crystal; space group; system; method; remark; result
4H-SiC; P63mc; interstitial Si, net spin 1 μB at charge +1 and 0 μB at charge 0; r²SCAN; "a lower state was found; one charge is never the lowest (negative U); such barriers missed their lab check, and real ones can be far lower"; "ΔE_b for electron capture, q = +1 (classical, from potential energy curves along the configuration coordinate) 0.48 eV; nonradiative electron capture barrier in the Marcus approximation, charge state +1 before capture 0.37 eV; Marcus barrier for valence-band hole capture by the 0 charge state 0.72 eV"
rhodium aluminide (RhAl); Pm-3m; (111) surface plane, outer planes as cut: Rh/Al/Rh/Al at depths of 0.0/0.9/1.7/2.6 Å; r2SCAN+rVV10//rev-vdW-DF2; not checked against measurements; surface formation energy (at mid-range chemical potentials) 3.0 J m⁻²
vacuum-separated HfO2 (101) slab containing 6 cation planes and constructed from the non-centrosymmetric orthorhombic structure (space group Pca2_1); -; polarization along c, 1 OH⁻ adsorbed on the positive surface and 1 H⁺ on the negative surface per 36 Å² cell; PBEsol on r2SCAN+rVV10 geometries; "not checked against measurements; sensitive to the arrangement of H"; vacuum level offset ΔE_vac (positive polar face minus negative polar face) 0.10 eV
aqueous [Fe(C4H4O6)(H2O)3]; -; "octahedral, quintet, ligand bound by 1 alcohol OH and 2 carboxyl O, protonated at alcohol O and coordinated alcohol O; ligand, in any protonation state: L-tartrate"; ωB97M-V/SMD//B3LYP-D4 with no outer waters; -; "lowest Fe–O(carboxyl) Wiberg bond index 0.18; WBI_max for Fe–O(carboxyl) 0.21; Wiberg bond order from Fe to the ligand's alcohol OH 0.13; WBI(Fe–OH₂) 0.15"